Compound; Space group; System; Theory; Remark; E_f [eV per atom]
NbAg4; I4/m; -; DFT-PBEsol; -; 0.27
MnPt4Zn3; Pmmm; -; DFT-HSE06; -; -0.75
BaSrCaPbSe4; P-1; P-1 order; PET-MAD-S 1.6+D3(BJ) (machine-learned potential); -; -1.96
ScPb2TaO6; I4/m; -; DFT-PBEsol; -; -2.43
PbHg4SSe4; R3m; -; mBEEF; doubtful: it includes the strain energy of another functional's geometry; -0.05
Sr2Au4AgSn3; P-4m2; -; PET-OMat-S (machine-learned potential); -; -0.54
TlAsP2Se6; P2_1; -; DFT-PBEsol; -; -0.13
Pd2ZrPb3; Fmm2; -; optB88-vdW; doubtful: it includes the strain energy of another functional's geometry; -0.18